mBEEF predicts that tausonite (TiSrO3) (-1.2% biaxial strain in the (111) plane) has a ΔE vs. the undeformed cell of 4.661 meV/atom and a mean in-plane stress σ∥ (positive = tensile) of -4.780 GPa. HSE06+D3(BJ) gives C10H10Br4N2Pt (C2/m, #12) a calculated band gap of 1.8 eV. DFT (PBEsol) gives Be4CsSb3 (P4/mmm, #123) a volume of 23 A^3/atom. r2SCAN meta-GGA gives Cs2HI (P4/mbm, #127) (+1% biaxial strain in the (001) plane) an electron effective mass of 0.67 m_0. LAK gives Ni5Co (P2/m, #10) a net magnetization of 0.9 μB per atom. PBEsol+SOC gives VBiCl6 (R-3, #148) a net magnetization of 0.2 μB per atom. v2-sregTM gives Cr4Ge2CN (P-3m1) (spins alternating (11-20) planes) a net magnetization of 0.0 μB per atom. HSE06 hybrid DFT predicts that BaZrP2 (R-3m) has a calculated band gap of 0.0 eV. MACE-MPA-0 (machine-learned potential) gives Al5PtFe4 (P4/mmm, #123) a C44 of 123.8 GPa, a Hill-averaged Poisson ratio of 0.272, a longitudinal sound velocity vl (polycrystalline) of 5.931 km/s, a transverse acoustic velocity vT in polycrystalline form of 3.318 km/s and a Debye temperature from elastic constants of 477.3 K. SevenNet-l3i5+D3(BJ) (machine-learned potential) gives Bi2Sr3Se4Te2 (R-3m, #166) a B0 of 42 GPa. rVV10 gives C10H7F2N3O (P-1) (at 0.5 GPa) (remark: doubtful) a directionally averaged hole effective mass (harmonic mean) of 2.080 m_0. PET-OMat-S (machine-learned potential) predicts that Pd4Sr2As3 (I-4m2, #119) (-0.5% biaxial strain in the (001) plane) has a ΔE vs. the undeformed cell of 0.352 meV/atom and a mean in-plane stress σ∥ (positive = tensile) of -0.453 GPa.